Calculated properties

La2RhPt3Si4 (No. 115) / PBEsol+DMFT / largest paramagnetic-state d-shell local moment at long times 0.151 Bohr magnetons / max. d-shell μ_inst 1.192 Bohr magnetons / mass enhancement factor 1.064
CuCr5Se8 (No. 216) / PBEsol+DMFT / largest paramagnetic-state d-shell local moment at long times 3.929 Bohr magnetons / max. d-shell μ_inst 4.081 Bohr magnetons
La2PdHgSb2O2 (P-4m2) / PBEsol+DMFT / largest paramagnetic-state d-shell local moment at long times 0.020 Bohr magnetons / max. d-shell μ_inst 0.653 Bohr magnetons / mass enhancement factor 1.013
CrB3 (No. 166) / PBEsol+DMFT / largest paramagnetic-state d-shell local moment at long times 0.051 Bohr magnetons / max. d-shell μ_inst 1.849 Bohr magnetons / mass enhancement factor 1.160
ErZrCo2 (No. 225) / PBEsol+DMFT / largest paramagnetic-state d-shell local moment at long times 0.394 Bohr magnetons / max. d-shell μ_inst 1.470 Bohr magnetons / mass enhancement factor 1.654
FeAuSb4 (P2/m), +3% biaxial strain in the (001) plane / PBEsol+DMFT / largest paramagnetic-state d-shell local moment at long times 0.578 Bohr magnetons / max. d-shell μ_inst 1.743 Bohr magnetons / mass enhancement factor 1.445
Sc2Ru4GaSn (No. 123) / PBEsol+DMFT / largest paramagnetic-state d-shell local moment at long times 0.148 Bohr magnetons / max. d-shell μ_inst 1.459 Bohr magnetons / mass enhancement factor 1.186
BeCu4S5 (No. 160), (11-20)-plane biaxial strain: -0.5% / PBEsol+DMFT / largest paramagnetic-state d-shell local moment at long times 0.031 Bohr magnetons / max. d-shell μ_inst 0.562 Bohr magnetons / mass enhancement factor 1.037